DFT results

| formula | system | method | remark | log10 of the uptake rate on TiN(100) over that on SiO2 (250 °C) |
|---|---|---|---|---|
| bare TiN(100) versus amorphous SiO2 with 4.1 OH per nm² | initial uptake of MoOCl4 after the inhibitor (dimethylamino)trimethylsilane (100 Pa; a full layer wherever it stays), precursor at 10 Pa | transition-state theory on rev-vdW-DF2//r2SCAN+rVV10 (no better than guessing on published processes) | this method missed its lab check on sticking probabilities; first steps on ideal surfaces, not a film's selectivity; one patch of a glass that a learned potential made; the slab has a lower form; this approach missed its lab check on selectivity | 20.2 |